Simulation summary

Within r2SCAN meta-GGA, Mn4Ir7Ge6 [Im-3m, cubic] is found to have a log-log slope of magnetic moment versus volume of 0.33 and a hydrostatic bulk modulus of 193 GPa.
FeCoPd2 [P4/mmm, tetragonal] was studied in r2SCAN meta-GGA, where its log-log slope of magnetic moment versus volume equals 0.32 and its hydrostatic bulk modulus equals 182 GPa.